Calculated properties

crystal  space group  case  functional  remark  result
Cu5S4Se  R3m  -  PET-OMat-S (machine-learned potential)  -  VRH shear modulus G 13.30 GPa; aggregate Young's modulus Y (VRH) 37.82 GPa; C<sub>11</sub> 93.60 GPa; C<sub>12</sub> 73.34 GPa; C<sub>13</sub> 69.08 GPa; C<sub>33</sub> 122.7 GPa
monoclinic NaOH  P21/m  +3% uniaxial strain along [010]  GW (G₀W₀@PBE)  -  calculated minimum direct energy gap 5.886 eV
w-InN  -  -2.4% (11-20) biaxial strain  MACE-MPA-0 (machine-learned potential)  -  strain energy 10.85 meV per atom; average in-plane normal stress (+ tensile, − compressive) -4.428 GPa
zinc-blende GeC  F-43m  +3% biaxial strain in the (001) plane, other dimensions held  PBEsol  -  harmonic mean of the directional hole effective masses 0.328 m₀; strain energy 27.25 meV per atom; average in-plane normal stress (+ tensile, − compressive) 11.60 GPa
Sr<sub>2</sub>RuZrO<sub>6</sub>  I4/m  -  PBEsol  -  cell volume per atom 13 Å³ per atom
Ir<sub>2</sub>Al<sub>9</sub>  P2<sub>1</sub>/c  under uniaxial strain of -3.6% in the [001] direction  r2SCAN+rVV10  -  DOS within ~0.4 eV of E<sub>F</sub> 0.197 states/eV per atom
SnGeSi  P3m1  under uniaxial strain of -2.4% in the [0001] direction  revPBE  -  calculated band gap 0.0 eV
Rb2Ge2Cl3Br3  P-4m2  -  PET-OMAD-S (machine-learned potential)  -  min. optical phonon freq. at Γ (imag. as negative) -124.7 cm⁻¹
orthorhombic MgSiN<sub>2</sub>  Pna2<sub>1</sub>  under uniaxial strain of -1.2% in the [010] direction  PET-OMat-S (machine-learned potential)  -  min. optical phonon freq. at Γ (imag. as negative) 208.9 cm⁻¹
BaHI  P4/nmm  -  LDA  -  static k value 9
Sc<sub>2</sub>YInO<sub>6</sub>  R3  +1.5% (0001) biaxial strain  PET-OMAD-S (machine-learned potential)  -  strain energy 5.293 meV per atom; average in-plane normal stress (+ tensile, − compressive) 4.591 GPa
ordered Sc<sub>0.25</sub>In<sub>0.5</sub>Ga<sub>0.25</sub>N  Cmmm  -  PBE  -  cell parameter a 6.447 Å; lattice parameter b 12.91 Å; unit-cell parameter c 4.595 Å; density 6.954 g/cm^3; average nearest-neighbor distance 2.231 Å; shortest N–neighbor distance in the first coordination shell 2.146 Å
CSiO<sub>4</sub>  Imm2  -  PBEsol+U  doubtful  harmonic mean of the directional hole effective masses 1.515 m₀
ordered Hg<sub>0.5</sub>Zn<sub>0.5</sub>Se<sub>0.5</sub>Te<sub>0.5</sub>  R3m  -  r2SCAN  doubtful: the gap is so narrow that the bands may be crossed or inverted  calculated band gap 0.1 eV
MnFe<sub>2</sub>Ni<sub>3</sub>  P2/m  -1.5% (001) biaxial strain  PBEsol  -  DOS within ~0.2 eV of E<sub>F</sub> 1.024 states/eV per atom; spin polarisation of the electronic states near the Fermi level 25.81 %; maximum spin magnetic moment on a single atom 2.389 μ_B; average in-plane normal stress (+ tensile, − compressive) -6.725 GPa
ordered Hg<sub>0.2</sub>Zn<sub>0.8</sub>S  R3m  -  SevenNet-0 (machine-learned potential)  -  formation energy per atom -0.7 eV atom⁻¹
ScNi<sub>6</sub>C<sub>2</sub>Te<sub>2</sub>  Pm  under biaxial strain of +2.4% in the (100) plane, other dimensions fixed  PBE  -  DOS within ~0.4 eV of E<sub>F</sub> 0.581 states/eV per atom
BaTiTe2H2  Pmm2  -  PBEsol  -  cell volume per atom 19 Å³ per atom
ordered Sn<sub>0.5</sub>Ge<sub>2.5</sub>C  P3m1  -  optB88-vdW  -  DOS within ~0.2 eV of E<sub>F</sub> 0.395 states/eV per atom
HfCuGe  I4/mmm  -  vdW-DF2  doubtful: it includes the strain energy of another functional's geometry  formation energy per atom -0.2 eV atom⁻¹
CaMnCoP<sub>2</sub>  I-4m2  -  PBE  -  calculated band gap 0.0 eV
ordered Na<sub>0.5</sub>Li<sub>0.5</sub>NbO<sub>3</sub>  R3  +2.25% [0001]/[11-20] shear strain  PBE  -  electron effective mass 1.08 m₀
ordered InSe<sub>0.5</sub>S<sub>0.5</sub>  -  two-dimensional structure, ε<sub>biax</sub> = +1.5% in plane  r2SCAN  doubtful  valence band maximum below the vacuum level 6.3 eV
WS<sub>2</sub>  P6<sub>3</sub>/mmc  under uniaxial strain of +2% in the [11-20] direction  LDA  -  strain energy 4.919 meV per atom; uniaxial stress (tension positive) 4.621 GPa